r2SCAN+U shifted to the HSE06 gap gives Rb4Mg3MnF12 [Im-3m] a long-wavelength index of refraction of 1.47, an ε_inf of 2.16, a RI at 589 nm of 1.48, an Abbe number Vd of 110, an E_onset (direct absorption, α = 1/μm) of 8.68 eV and a computed optical absorption onset relative to Eg of 2.31 eV. DFT (r2SCAN) gives La2Pd5Ga [I4mm] an absorption cross section per particle volume (C_abs/V) for a small sphere immersed in water, 400 to 700 nm of 18 μm²/μm³ and an absorption cross section per particle volume (C_abs/V) for a small sphere immersed in water, 700 to 1350 nm of 5.7 μm²/μm³. DFT (r2SCAN) gives Ba2Ga2Al [C2/m] an elastic tensor component C46 of 1.8 GPa. DFT (r2SCAN) gives Ni2RhZn6 [P-3m1] an absorption cross section per particle volume (C_abs/V) for a small sphere immersed in water, 400 to 700 nm of 20 μm²/μm³ and an absorption cross section per particle volume (C_abs/V) for a small sphere immersed in water, 700 to 1350 nm of 5.5 μm²/μm³. DFT (r2SCAN) predicts that double perovskite Ca2InOsO6 has a Weiss temperature of -89 K. hybrid DFT (HSE06) predicts that CsNpWO6 [Imma] has a computed energy gap of 2.08 eV. r2SCAN+rVV10 gives C4H2O4N2 [P2_1/c] a rigidity modulus of 14.2 GPa, an elastic modulus of 35.9 GPa, a Poisson's ratio ν of 0.26, a crystal density of 2.08 g/cm^3, a K of 25.1 GPa and a universal anisotropy of 2.7. r2SCAN+rVV10 gives GdFeO3-type barium zirconium sulfide a Ba 5p electron count per atom (filled states) of 6.0, a mean energy of the filled barium 5p states measured from the valence band edge of -11.84 eV, a Zr 4d electron count per atom (filled states) of 2.7, a S 3p electron count per atom (filled states) of 4.9 and a mean energy of the filled sulfur 3p states measured from the valence band edge of -1.86 eV.